{"compound": "Mg-doped monoclinic Hf0.75Zr0.25O2 (P21/c) with Mg on 6.25% of cation sites and charge-compensating vacancies on 3.12% of O sites", "system": "zero pressure, one Hf23Zr7Mg2O62 SQS", "method": "r²SCAN+rVV10", "remark": "not checked against measurements", "ΔE vs. Pca2_1 [meV per formula unit]": -44.8}
{"compound": "antipolar orthorhombic (Pbca) ZrO2 with Al on 12.5% of the cation sites and compensating vacancies on 3.12% of the O sites, with the dopants filling adjacent cation planes in turn, normal to the polar phase's a axis", "system": "stress-free, Zr28Al4O62 cell", "method": "DFT (PBEsol)", "remark": "not checked against measurements; the polar phase is strongly distorted", "ΔE vs. Pca2_1 [meV per formula unit]": 9.7}